Computed values

formula, symmetry, system, functional, remark, result
amorphous 4:1:1 indium-gallium-zinc oxide, -, "O atom (bonded to 2 In and 1 Ga; to 3 In and 1 Ga without the defect; 1.68 Å from the defect) at interstitial H (charge -1; as a hydroxyl; nearest metals Ga at 2.5 Å, In at 2.6 Å, In at 2.7 Å, Ga at 2.8 Å and In at 3.1 Å)", DFT (r2SCAN), "such values missed their lab check; a learned potential made the glass; metals trap two of the electrons, and in HSE06 such forms are almost never as stable as charge +1; includes a lasting rearrangement of the glass", ¹⁷O C_Q 2.02 MHz; quadrupole asymmetry parameter η 0.89
bcc Mo(110) / Sc-terminated CrB-type ScSi(010) junction, -, "listed bottom to top, 12:6 surface-cell match, strain ≤ 1.7%, close-packed rows parallel", LAK + Landauer transport, the same calculation in r2SCAN missed its lab check on sharp joins of pure metals; an idealized interface, areal resistance 3.06 fΩ m²; mean electron reflection probability for incidence from the lower Mo 81.7 %; mean interface reflection probability for electrons from the upper ScSi 40.7 %; Landauer conductance per unit area 0.1999 ×10¹⁵ S/m²
the gas-phase dissociation SnCl4(PH3)⁺ (in loosely held pieces) → SnCl3(PH3)⁺ + Cl, -, -, ωB97M-V//ωB97X-D3(BJ), not checked against measurements; DFT may falsely share the charge between the ion's pieces, dissociation energy at 0 K 1.19 eV
monoclinic ZrO2, -, "Si(Zr)-F(i) complex, charge -1, atom: Si with 1 F at 1.54 Å, 3 O at 1.60 to 1.63 Å and 1 Zr at 2.83 Å, part of the defect", r2SCAN ΔSCF, such values missed their lab check; the frozen core may make Si's shifts 10 to 20% too large, Si 2p BE shift referenced to the silicon-on-zirconium defect with charge 0 -0.36 eV; initial-state contribution to the Si 2p core-level shift relative to substitutional Si on the Zr site in charge state 0 -0.70 eV; Si 2p XPS shift due to final-state effects (referenced to silicon substituting for zirconium in the 0 charge state) 0.34 eV
amorphous In-Ga-O with In:Ga = 3:1, -, "In atom (bonded to 5 O; 3.86 Å from the defect) at an O vacancy (charge +2; the missing O was bonded to 4 In; nearest metals In at 2.4 Å, In at 2.5 Å, In at 2.6 Å, In at 3.1 Å and In at 3.2 Å)", DFT (r2SCAN), "such values missed their lab check, which had only other elements; a learned potential made the glass; includes a lasting rearrangement of the glass", ¹¹⁵In NQCC (C_Q) 257 MHz; quadrupole asymmetry parameter η 0.23
hexagonal La2O3, -, "V(La) defect, spin state with total moment 1 μB for defect charge 0 and 0 μB for defect charge -1, metastable form of the defect at charge -1", DFT (r2SCAN), "the same atoms are lower as another defect; from an extrapolated curve; such barriers missed their lab check, and real ones can be far lower", Marcus activation energy for electron capture by the defect in charge state 0 1.79 eV
"Sn-doped 3C-SiC (F-43m, 4.5×10²⁰ cm⁻³, 0.926% of C sites substituted)", -, "periodic charge-neutral doping, pristine r2SCAN lattice constants, SOC not included", LAK on r2SCAN geometries, not checked against measurements, "VBM energy of the doped crystal relative to the pristine VBM, after alignment at the host cores -0.081 eV; Bloch character retained by the valence band edge 85 %; Sn contribution to the valence band maximum 1.2 %; host-core-aligned shift of the conduction band minimum (CBM) with doping -0.023 eV; retained spectral weight at the conduction band minimum (CBM) 98 %; atom-projected weight of Sn at the conduction band edge EC 1.3 %"
P42/nmc tetragonal ZrO2 containing 6.25% titanium on the metal sites, -, "in-plane lattice fixed to the polar phase's (111) plane at -2% biaxial strain, most stable orientation of this phase, one Zr30Ti2O64 special quasirandom structure", DFT-LDA, the same calculation in r2SCAN+rVV10 missed its lab check, energy relative to the polar orthorhombic Pca2_1 film -13.4 meV per formula unit
Al3Lu, No. 221, Cl(Lu) defect, DFT (r2SCAN), -, "ΔV_rel, 216-site supercell 3.7 Å³; shortest defect–Al distance 2.88 Å; Bader net charge of the chlorine atom forming the defect -1.04 e"
an isolated pair of neutral He and Xe atoms, -, "lowest electronic state found, relative to the separate atoms", scalar-relativistic MP2, the same calculation in r2SCAN missed its lab check on noble gases' repulsion below 80 eV, interaction energy at a separation of 0.15 Å 3670.1 eV; interaction energy at a separation of 0.2 Å 2198.1 eV; interaction energy at a separation of 0.25 Å 1412.6 eV; interaction energy at a separation of 0.3 Å 946.3 eV; interaction energy at a separation of 0.35 Å 660.5 eV; interaction energy at a separation of 0.4 Å 480.2 eV
the gas-phase ion-pair formation e⁻ + BMe(OEt) → BMe⁺ + OEt⁻ + e⁻, -, -, CCSD(T)//ωB97X-D3(BJ), not checked against measurements, thermochemical threshold at 0 K 11.80 eV
fluorinated m-HfO2(-111) with 18.3 F/nm², -, "etch step *HfF4 + *O + HF(g) + H2O(g) → *HfF4-F + *O-H + H2O(g) (HF splitting its H-F bond over HfF4 and O, with H2O as the proton's relay), initial first coordination shell of one Hf: O at 1.96, 1.98, 2.22 Å and F at 2.01, 2.05, 2.14, 2.34 Å, in-plane cell area 1.31 nm²", ωB97M-V//r2SCAN+rVV10, "not checked against measurements; a barrierless path may exist; a better way to the gas may need less; a higher saddle may lie on the way; a lower path may exist; no saddle was found; other bonds change too; the surface is metastable, as it has a lower form", activation barrier relative to the initial state 2.46 eV
β-Ga2O3(010) slab with a fluorinated surface holding 11.6 F per nm², -, "ligand transfer F* + SiCl4 → Cl* + SiFCl3, which hands Cl to a top Ga atom (originally bonded to 3 F and 2 O), surface unit cell of 1.37 nm²", r2SCAN+rVV10, "this method missed its lab check on barriers; the surface is metastable, as it has a lower form", forward activation barrier starting from the adsorbed reactant 0.41 eV; TS energy relative to separated reactants -0.37 eV; reverse reaction barrier with the products still adsorbed 0.50 eV
elementary step Al(CH3CH(CH2)CH3)F* → F* + Al(CH3CH(CH2)CH3)* on the Al/Rh termination of RhAl(110), -, -, RPBE//rev-vdW-DF2, -, Ea from the adsorbed reactant 0.64 eV
the gas-phase ion-pair formation e⁻ + NiCpH → NiH⁺ + Cp⁻ + e⁻, -, -, ωB97M-V//ωB97X-D3(BJ), "not checked against measurements; unsure, as CCSD(T) disagrees", thermochemical threshold at 0 K 9.51 eV
O2 on the Hf/N-terminated (100) surface of HfN, -, -, detailed balance with unit sticking on optB88-vdW//rev-vdW-DF2, the same calculation in rev-vdW-DF2 missed its lab check on binding energies; the program warned about an electronic state, log10 k_des (s⁻¹) at 200 °C -29.5; log10 k_des (s⁻¹) at 300 °C -21.4; log10 k_des (s⁻¹) at 400 °C -15.8
TaAs, No. 109, "substrate-free layer, 1.8 nm thick, parallel to the (112) plane, Ta-terminated upper face, dissimilar lower face, 16 atomic layers, I ∥ [11-1] at 300 K", PBEsol + non-self-consistent spin-orbit coupling on rescaled r2SCAN geometries, "not checked against measurements; functionals differ widely on its moments; run without spin, though it may be magnetic", "ballistic conductance divided by width (Gb/W) 3.41 G₀/nm; Sharvin conductance per unit cross section GSh/A 0.148 ×10¹⁵ S/m²; (G_bal/A)/(G_bal/A)_bulk 6.37; bulk-normalized conductivity (CRTA, same τ as bulk) 3.69"
bond scission of adsorbed CHOH that gives CH* and OH* on the Si-terminated (111) surface of CoSi2, -, -, harmonic transition-state theory on rev-vdW-DF2, this method missed its lab check on barriers, "log10 of the forward rate coefficient in s⁻¹ at 200 °C 7.9; log10 of the forward rate coefficient in s⁻¹ at 300 °C 8.7; log10 of the forward rate coefficient in s⁻¹ at 400 °C 9.3; log10 kb (s⁻¹ per site, unit coverages) at 300 °C 4.7"
m-ZrO2 (space group P21/c) with substitutional Nb at 6.25% of cation sites and N at 3.12% of anion sites, -, "σ = 0, single SQS configuration, Zr30Nb2O62N2", r2SCAN+rVV10, -, β 99.2 °; cell volume normalised by the number of cation sites 34.92 Å³
Ta, No. 229, "step running along the [1-10] direction on the (110) facet, no reconstruction, monolayer-high, from the (9 9 -2) vicinal surface with 14.8 Å wide terraces", DFT (PBEsol), -, "step relaxation energy per period (unrelaxed minus relaxed) 392 meV; broken-bond count per step-edge repeat length (terrace contribution subtracted, neighbour cut-off 3.41 Å) 4; periodicity L along the step direction 4.64 Å; step height h 2.32 Å"
bare Ru(0001) surface, -, "dichlorobis(cyclopentadienyl)hafnium adsorbed on a full inhibitor layer of aniline (bound by aniline → C6H6N* + ½ H2; 1.9 per nm²), less one molecule per cell,, 1.57 nm² surface unit cell", r2SCAN+rVV10, not checked against measurements, "adsorption energy of the intact molecule, negative when bound -1.68 eV"
Re(0001) with 3.8 Cl/nm² on the terrace, -, "etch step *ReCl3 + *Cl → ReCl4(g) (the Re is an adatom, and takes Cl from the terrace), surface unit cell of 1.05 nm²", RPBE//r2SCAN+rVV10, not checked against measurements; the open-shell product is less sure; the path was followed in a higher electronic state, E_des(product) 2.91 eV
polar orthorhombic (Pca21) HfO2 with Ga on 12.5% of the cation sites and Ta on 12.5% of the cation sites, -, "stress-free, one quasi-random Hf24Ga4Ta4O64 cell", DFT (r2SCAN), not checked against measurements; the polar phase is strongly distorted, cell parameter a 5.339 Å; b-axis lattice constant 4.975 Å; unit-cell parameter c 5.036 Å
reaction Mo(N(CH3)2)3(NH)* → Mo(N(CH3)2)3N* + H* on Mo/N-terminated β-Mo2N(001), -, -, rev-vdW-DF2, -, "N–H distance in the transition state, breaking bond 1.40 Å; abs(ν_imag) at the TS, rigid slab 1243 cm-1; net atomic Bader charges summed over the adsorbate in the transition state -0.94 e; zero-point energy correction to the forward activation energy -0.16 eV"
Cl on O's site in amorphous Ga-Zn oxide (Ga:Zn = 1:1), -, "at an O site originally bonded to Ga at 1.92 Å, Ga at 1.96 Å, Zn at 2.00 Å, Zn at 2.21 Å, Fermi level at the conduction band minimum, against ½Cl2 and ½O2", DD-PBE0, "a learned potential made the glass; not checked against measurements; one site in one model; the ion has left its site, so it's more like an interstitial near a neutral vacancy; includes a lasting rearrangement of the glass", formation energy in charge state -1 1.83 eV
C, Fd-3m, "Cu on C's site, charge 0, spin 3/2, about Td symmetry, nucleus: Cu with 4 C at 1.79 Å, part of the defect and with the most spin", hybrid DFT (HSE06), not checked against measurements, e²Qq/h for ⁶³Cu 0.00 MHz
Σ49 (853)[-111] symmetric tilt grain boundary in fcc Al, -, -, LAK + Landauer transport, the same calculation in r2SCAN missed its lab check, areal resistance 0.381 fΩ m²; electron reflection coefficient R (mean) 34.4 %; Landauer conductance per unit area 0.9025 ×10¹⁵ S/m²
Mo, No. 229, "kink in a ledge lying along [001] on the (110) surface plane, kinked (14 7 -1) surface without reconstruction, kink separation 10.9 Å, terraces of width 6.6 Å, 9-coordinate molybdenum atom counting bonds up to 3.25 Å", DFT (PBEsol), -, outward displacement from the bulk position normal to the vicinal surface -0.15 Å; mean bond-length relaxation (d − d_bulk)/d_bulk -2.6 %; occupied d-band center relative to the Fermi level -2.28 eV
amorphous 10:1:1 indium-gallium-zinc oxide, -, "O atom (bonded to 3 In and 1 Zn; 3.43 Å from the defect) at interstitial H (charge +1; as a hydroxyl; nearest metals In at 2.5 Å, In at 2.7 Å, Ga at 2.7 Å, In at 2.8 Å and In at 2.9 Å)", DFT (r2SCAN), such values missed their lab check; a learned potential made the glass; includes a lasting rearrangement of the glass, ¹⁷O C_Q 1.40 MHz; quadrupole asymmetry parameter η 0.46
H at the Ru(0001)/bilayer graphene coincidence interface, -, "a single solute atom per 0.82 nm², 13:16 in-plane cell ratio, misoriented by 13.9°, graphene strained -1%/-1%", RPBE+D4, "the same calculation in r2SCAN missed its lab check; an idealized interface, with no sites tried inside the graphene", "strengthening/embrittling energy per solute atom in the Rice-Wang model (solute on the cleaved graphene face, embrittling when negative) 1.92 eV"
B interstitial in a TiN(001)/amorphous HfO2/TiN(001) stack containing 5.2 additional O per nm², -, "2.4 Å from the outermost atomic plane of the electrode at interface 1, 8.6×10¹³ cm⁻²", DFT (r2SCAN), one site in one model, ΔN_Bader of the electrode due to the defect (positive for electrons gained) 1.18; minimum bond length at the B atom (B–O bond) 1.36 Å; atoms-in-molecules (AIM) net charge on the boron atom 2.42 e
ZrCl4 on clean TiN(100), -, molecularly adsorbed at 0.86 per nm², r2SCAN+rVV10, -, "total Bader charge summed over the adsorbate atoms, net of nuclear charge -0.73 e; adsorbate-induced work-function shift, Δφ 0.97 eV"